First-principles data

Formula, Symmetry, Method, Result
monoclinic CaCsPSe4, P21/m, r²SCAN+rVV10, electron mass (along b) 0.44 m_e; electron mass (at 19° from the normal to the ab plane) 0.75 m_e; electron mass (at 19° from a) 1.2 m_e
monoclinic CaFeO5Sb, C2/c, r²SCAN+U, electron mass (at 5° from c) 1.5 m_e; electron mass (at 5° from the normal to the bc plane) 2.9 m_e; electron mass (along b) 12 m_e